[HISS] Ir8Rh4Co4Al15Ga (R3m): density of states within about 0.4 eV of the Fermi level = 0.245 states/eV per atom
[GGA-PBEsol] RaCrS2, (001)-oriented film, thickness t ≈ 9 Å (ordered-cell indices), Te substitution at the outermost S sites: work function = 4.32 eV
[GGA-PBEsol] Sc6Zr2O (C2/m) (remark: without LO-TO splitting): highest zone-center phonon = 456 cm⁻¹
[r²SCAN] Cd3Zn2HgO6 (C2/m) (remark: doubtful: the cell and its end members may not have kept one structure): energy of mixing from CdHgO2 and CdZnO2 in the R-3m structure = 58.74 meV/atom
[GGA-PBEsol] Fe2PVO7, (010)-oriented film, thickness ≈ 8 Å, indexed as {11-20} in the underlying hexagonal cell: magnetic moment = 0.73 μB per atom
[HSEsol] ScAlTa2O8 (P2/m): calculated widest gap near the Fermi level = 3.894 eV, calculated gap between filled and empty levels = 3.894 eV
[WC] Mg3InAlO6 (#160), neutral vacancy on the magnesium sublattice (site 3 of 3), 33 atoms per supercell, pure elements as reference (remark: doubtful: it includes the strain energy of another functional's geometry): formation energy = 9.18 eV
[r²SCAN] ordered Mg1.5Cd0.5SnO3 (#6): calculated widest gap near the Fermi level = 1.696 eV, calculated gap between filled and empty levels = 1.696 eV